Simulation summary

[HSE06 on r2SCAN geometries] cubic GaAs (gallium arsenide) (F-43m, no. 216), substitutional Ge on the Ga site at the As-core 30° Shockley partial, Burgers vector 1/6⟨112⟩, line along ⟨110⟩, glide plane (111), core structure: glide set, with its core atoms paired along the line, one defect per 16.0 Å of line (remark: the same calculation in r2SCAN missed its lab check in Si; includes the potential of a charged line, which depends on the cell): binding energy to the dislocation (positive = attractive) at a Fermi level 0.12 eV above the VBM = 0.02 eV, binding energy to the dislocation (positive = attractive) at a Fermi level 0.93 eV above the VBM = 0.50 eV
[dielectric-dependent r2SCAN hybrid on r2SCAN geometries] Si (Fd-3m), interstitial V at the 90° Shockley partial, Burgers vector 1/6⟨112⟩, line along ⟨110⟩, glide plane (111), core structure: glide set, with the single-period reconstruction, one defect per 15.4 Å of line (remark: the same calculation in r2SCAN missed its lab check; the clean core has a lower form, which was corrected for): defect–dislocation interaction energy at defect charge q = +1, with attraction counted as positive = 0.22 eV